rev-vdW-DF2 gives the decomposition of *Ru(CO)<sub>4</sub> to *Ru(CO)<sub>3</sub> and *CO on NH-modified Ru(0001) (NH coverage 7.9 nm⁻²) (supercell area of 1.02 nm²) (remark: this method missed its lab check on clean surfaces' barriers; a ligand is bound by another atom than usual; the layer rearranges into a higher form than its reference, and a lower one may exist) an activation barrier from the adsorbed reactant of 0.18 eV. rev-vdW-DF2 predicts that the surface reaction CHCCH(CH)O_ads → CHCHO_ads + CHC_ads over Ir(100) (remark: this method missed its lab check) has an activation barrier from the adsorbed reactant of 0.67 eV. r2SCAN+rVV10//rev-vdW-DF2 gives cyclo[CH<sub>2</sub>CH<sub>2</sub>CHCHCH<sub>2</sub>CHCHCH]_ads → cyclo[CCHCH<sub>2</sub>CH<sub>2</sub>CHCHCH<sub>2</sub>CH]_ads + H_ads at the platinum (111) surface (remark: the same calculation in rev-vdW-DF2 missed its lab check) an activation barrier from the adsorbed reactant of 0.60 eV. r2SCAN+rVV10//rev-vdW-DF2 gives the reaction AlH(CH3)* → AlH* + CH3* on Al-terminated NiAl(100) (remark: the same calculation in rev-vdW-DF2 missed its lab check) an activation barrier from the adsorbed reactant of 0.81 eV. optB88-vdW//rev-vdW-DF2 predicts that the surface reaction COH_ads → CO_ads + H_ads on single-crystal Rh(100) (remark: the same calculation in rev-vdW-DF2 missed its lab check) has an activation barrier from the adsorbed reactant of 0.97 eV. r2SCAN+rVV10//rev-vdW-DF2 predicts that the surface reaction CH<sub>2</sub>CH_ads → CH<sub>2</sub>_ads + CH_ads at the Co/Si-terminated (110) surface of CoSi<sub>2</sub> (remark: the same calculation in rev-vdW-DF2 missed its lab check) has an activation barrier from the adsorbed reactant of 1.17 eV. optB88-vdW//rev-vdW-DF2 predicts that the reaction cyclo[C(CHCH)CHCHCHCH]* → cyclo[C(CHC)CHCHCHCH]* + H* on Al/Ru-terminated RuAl(110) (remark: the same calculation in rev-vdW-DF2 missed its lab check) has an activation barrier from the adsorbed reactant of 0.68 eV. r2SCAN+rVV10//rev-vdW-DF2 gives the surface dissociation step CH(ad) → C(ad) + H(ad) on Ti<sub>5</sub>Si<sub>3</sub>(0001), Si/Ti termination (remark: the same calculation in rev-vdW-DF2 missed its lab check; run without spin, with rev-vdW-DF2's change with spin added; the program warned about an electronic state) an activation barrier from the adsorbed reactant of 0.92 eV. optB88-vdW//rev-vdW-DF2 predicts that the reaction MoH2(EtCp)2* → MoH2(cyclo[C(CH2CH2)CHCHCHCH])(EtCp)* + H* on Mo(110) precovered with 9.1 NH per nm² (supercell area of 1.75 nm²) (remark: the same calculation in rev-vdW-DF2 missed its lab check on clean surfaces' barriers; the layer rearranges into a higher form than its reference, and a lower one may exist; an adsorbate's ring lies on the surface, and has nearly left its metal; the layer has a lower arrangement that the search missed; the program warned about an electronic state) has an activation barrier from the adsorbed reactant of 1.28 eV. RPBE//rev-vdW-DF2 gives the reaction WO2Cl2* → WO2Cl* + Cl* on Si-terminated tetragonal WSi2(112) precovered with 4.8 CH3 per nm² (1.24 nm² cell) (remark: the surface itself rearranges; the layer rearranges into a higher form than its reference, and a lower one may exist; the barrier may be far too high, as the path may not begin at the reactant's lowest pose; the saddle has no imaginary mode on a rigid slab; the reactant is unbound in this method, so this means little) an activation barrier from the adsorbed reactant of 0.82 eV. r2SCAN+rVV10//rev-vdW-DF2 predicts that the reaction SiC(CH3)(NCH3)2* → Me-amd* + Si* on Ni/Si-terminated NiSi(010) (axes b < a < c) (Me-amd: N,N'-dimethylacetamidinate) (remark: the same calculation in rev-vdW-DF2 missed its lab check; the surface itself rearranges; a pose that displaces a surface atom is lower) has an activation barrier from the adsorbed reactant of 0.41 eV. rev-vdW-DF2 gives the reaction Hdmap* → dmap* + H* on Al-terminated Ni2Al3(10-11) (Hdmap: 1-dimethylamino-2-propanol, dmap: 1-dimethylamino-2-propoxide) (remark: this method missed its lab check) an activation barrier from the adsorbed reactant of 0.22 eV and an energy of the transition state relative to the gas-phase reactant of -1.13 eV.